Computed values

Within evGW0@r2SCAN, triclinic C₁₆H₄Cl₄N₄ (No. 2) is found to have a calculated band gap of 3.33 eV.
monoclinic Ga₅BN₅P (No. 8) was studied in DFT (LDA), where its calculated band gap equals 0.00 eV.
Within DFT-HSE06, cubic Hf₃Pt (No. 223) (same cell size and shape as Ti₃Pt) is found to have a calculated band gap of 0.00 eV.
Within r2SCAN+D4, rhombohedral Au₂Al₂C₃ (No. 160) (at 4.5 GPa) is found to have a calculated band gap of 0.00 eV.
Within HSE06+D3, C11H24Cl6Ga2Te2 (P-1) is found to have a calculated band gap of 5.07 eV.
monoclinic ZrTa₂SnSe₈ (No. 10) (uniaxial strain ∥ [010]: +2%, transverse dimensions constant) was studied in DFT-HSE06, where its calculated band gap equals 0.00 eV.
Within PBEsol+DMFT, monoclinic La₃Ru₂Pb₃ (No. 12) is found to have a calculated band gap of 0.00 eV.
In experiments on BaAl2S4 (cubic, Pa-3), the band gap is 4.1 eV. BaAl2S4 (I422) was studied in HSE12s, where its calculated band gap equals 4.91 eV.
Experiment gives unstrained BP (F-43m) a band gap of 2.1 eV (indirect). hexagonal BP (boron phosphide) (No. 194) (biaxial ε∥ = +1.5%, (0001) plane) was studied in DFT (LDA), where its calculated band gap equals 0.64 eV.
Within HSE06+D3(BJ), C14H16Cu2N8S4 (P-1) (at 0.5 GPa) is found to have a calculated band gap of 2.18 eV.
beta-Ge3N4 (P63/m) (+2.4% shear strain between [1-100] and [11-20]) was studied in AM05, where its calculated band gap equals 2.34 eV.
tetragonal ZnTa₄In₅ (No. 123) was studied in r2SCAN+SOC, where its calculated band gap equals 0.00 eV.
trigonal CuGa₂S₄ (No. 164) (same cell size and shape as CrGa₂S₄) was studied in DFT (LDA), where its calculated band gap equals 0.00 eV.
trigonal ScInAlN₃ (No. 156) (+2.4% uniaxial deformation along [0001]) was studied in DFT-HSE06, where its calculated band gap equals 1.87 eV.
AuIn3P2Te2 (P-4m2) was studied in CAM-B3LYP, where its calculated band gap equals 2.68 eV.
Within MS0, Ca2Co3Zn (R-3m) is found to have a calculated band gap of 0.00 eV.
Within DFT-PBEsol, orthorhombic Rh₅Cu₂ (No. 71) (-2.4% uniaxial deformation along [001]) is found to have a calculated band gap of 0.00 eV.
Measurements on ZrRuSi (P-62m) find a band gap of 0 eV (Fe2P type, a metal, no gap). hexagonal ZrRuSi (No. 189) was studied in r2SCAN+SOC, where its calculated band gap equals 0.00 eV.
monoclinic HfZrTiPtS₈ (No. 10) was studied in DFT-HSE06, where its calculated band gap equals 1.06 eV.
orthorhombic CsMg₃ZnPAs₂ (No. 25) (biaxial ε∥ = -1%, (010) plane) was studied in r2SCAN+rVV10, where its calculated band gap equals 1.32 eV.
Within M06-HF, triclinic PdSe₂F₂ (No. 2) is found to have a calculated band gap of 5.44 eV.
Within HSE06+D3, C6H11NO5 (P1) (at 4 GPa) is found to have a calculated band gap of 6.42 eV.
hexagonal MnCoGe (No. 189) was studied in DFT-r2SCAN (remark: doubtful: it relaxed to a cell whose proportions differ from the given one's by over 8%), where its calculated band gap equals 0.00 eV.
Within HISS, D019 MoCo₃ is found to have a calculated band gap of 0.00 eV.
monoclinic Pd₃TiTeSe₇ (No. 8) was studied in r2SCAN+D3(BJ), where its calculated band gap equals 0.00 eV.
Within HISS, C8H9NOS (P-1) (at 4.5 GPa) is found to have a calculated band gap of 4.72 eV.
Within DFT-r2SCAN, trigonal NbWSe₂Te₂ (No. 156) (biaxial ε∥ = -0.5%, (0001) plane) is found to have a calculated band gap of 0.00 eV.
rhombohedral CdAl₄Sb₄Se (No. 160) was studied in DFT-r2SCAN, where its calculated band gap equals 1.21 eV.
hexagonal Y₃Au₂Ag₃ (No. 189) was studied in DFT-HSE06, where its calculated band gap equals 0.00 eV.
tetragonal Ba₄Zr₃O₁₀ (No. 139) was studied in DFT-HSE06, where its calculated band gap equals 4.72 eV.
In experiments on unstrained PtS2 (P-3m1), the band gap is 0.95 eV. Within DD-r2SCANH, 1T-PtS2 (P-3m1) (+6.75% shear strain between [11-20] and [0001]) is found to have a calculated band gap of 0.99 eV.
triclinic C₅₁H₃₃Cl₃O₄S₄ (No. 1) (at 2 GPa) was studied in RS-DDH, where its calculated band gap equals 4.38 eV.